Formula	Symmetry	Case	Theory	Remark	Result
In₃GaTe₂Se₂(100) surface	#5	4.1 Å thick film	LDA	doubtful: the cells may differ in a second way, such as a distortion that only some of them made, so their differences needn't come from the stated change	ionization potential 5.3 eV
TaWS₂Se₂	#156	W_{Ta}⁰, cell size N_atoms = 24	PBE+D3(BJ)	-	avg. 1NN radial relaxation around the defect (+ outward, − inward) -0.029 Å; maximum change in position of a host atom 0.046 Å
Al₅P₂As₃(11-20) surface	#160	8.0 Å thick film	PBE+D3(BJ)	-	ionization potential 5.5 eV
InAlO₃	#155	V_{In}⁰, vs. pure elements, 40 atoms/cell	SevenNet-l3i5 (machine-learned potential)	-	E_form 6.7 eV